Calculated properties

| compound | case | functional | remark | oxygen-17 quadrupolar coupling C_Q [MHz] | EFG tensor asymmetry |
|---|---|---|---|---|---|
| non-crystalline InGaZnO₄ formed by cooling at 3 kelvin per picosecond | O atom (bonded to 2 Ga and 1 Zn; 3.51 Å from the defect) at interstitial H (charge -1; as a hydroxyl; nearest metals Ga at 2.4 Å, Zn at 2.5 Å, Ga at 2.5 Å, Zn at 2.7 Å and Zn at 2.8 Å) | r2SCAN | such values missed their lab check; a learned potential made the glass; it may ionize in a larger cell; metals trap two of the electrons, and in HSE06 such forms are almost never as stable as charge +1; includes a lasting rearrangement of the glass | 5.02 | 0.46 |